{"formula": "Si3Ge2C3", "sg": "Fmm2", "xc": "WC", "compression modulus [GPa]": 159}
{"formula": "NaLaOSe", "sg": "R3m", "xc": "SevenNet-0+D3(BJ) (machine-learned potential)", "remark": "doubtful: the cell is unstable against strain in DFT", "compression modulus [GPa]": 47}
{"formula": "AgAu", "sg": "P4/mmm", "xc": "DFT (PBEsol)", "remark": "doubtful", "compression modulus [GPa]": 147}
{"formula": "CsAuO", "sg": "I4/mmm", "xc": "DFT (PBEsol)", "compression modulus [GPa]": 26}
{"formula": "Hf2SiGeO8", "sg": "Cmmm", "xc": "MACE-MPA-0 (machine-learned potential)", "compression modulus [GPa]": 212}
{"formula": "Ag3SbO4", "sg": "P-43n", "xc": "SevenNet-0 (machine-learned potential)", "compression modulus [GPa]": 73}
{"formula": "Ti2NbVN4", "sg": "Pmmm", "xc": "PET-OMat-S (machine-learned potential)", "compression modulus [GPa]": 274}
{"formula": "ordered Mg0.5Zn0.5Cl2", "sg": "Pc", "xc": "SevenNet-l3i5 (machine-learned potential)", "compression modulus [GPa]": 5}
{"formula": "HgReO3", "sg": "Pm-3m", "xc": "r2SCAN meta-GGA", "compression modulus [GPa]": 239}
{"formula": "Si4Ge3C", "sg": "P-43m", "xc": "GFN1-xTB (tight binding)", "compression modulus [GPa]": 100}
{"formula": "ordered Ta0.5Nb0.5C", "sg": "C2/m", "xc": "SevenNet-0 (machine-learned potential)", "compression modulus [GPa]": 303}
{"formula": "Al7Ga2P3As6", "sg": "Cm", "xc": "PET-MAD-S 1.6 (machine-learned potential)", "compression modulus [GPa]": 71}
{"formula": "Ga3AlSb4", "sg": "Cm", "xc": "DFT (PBE)", "compression modulus [GPa]": 45}
{"formula": "Sb2STe2", "sg": "R3m", "xc": "PET-OMAD-S+D3(BJ) (machine-learned potential)", "compression modulus [GPa]": 49}
{"formula": "In3Ga3Al2As8", "sg": "Pm", "xc": "PET-OMat-S (machine-learned potential)", "compression modulus [GPa]": 56}
{"formula": "InGa6Sb7", "sg": "Imm2", "xc": "MACE-MPA-0 (machine-learned potential)", "compression modulus [GPa]": 48}
{"formula": "TaSnS4", "sg": "P2/m", "xc": "optB88-vdW", "compression modulus [GPa]": 38}
{"formula": "ordered YSc0.5Al0.5N2", "sg": "I4/mmm", "xc": "PET-OMat-S+D3(BJ) (machine-learned potential)", "compression modulus [GPa]": 175}
{"formula": "Ni4AgZn5", "sg": "P4/mmm", "xc": "MACE-MPA-0 (machine-learned potential)", "compression modulus [GPa]": 120}
{"formula": "YSc2AlN4", "sg": "P2/m", "xc": "PET-OMAD-S (machine-learned potential)", "compression modulus [GPa]": 192}
{"formula": "Cd2MnS3", "sg": "P3m1", "xc": "SevenNet-l3i5+D3(BJ) (machine-learned potential)", "remark": "not the ground state", "compression modulus [GPa]": 64}
{"formula": "ordered In0.25Ga0.5Al0.25Sb", "sg": "P3m1", "xc": "PET-MAD-S 1.6+D3(BJ) (machine-learned potential)", "compression modulus [GPa]": 49}
{"formula": "ScInSiGeO7", "sg": "P1", "xc": "MACE-MPA-0 (machine-learned potential)", "compression modulus [GPa]": 139}
{"formula": "ordered Zr0.5Ti0.5SiN2O", "sg": "P1", "xc": "DFT (PBEsol)", "compression modulus [GPa]": 111}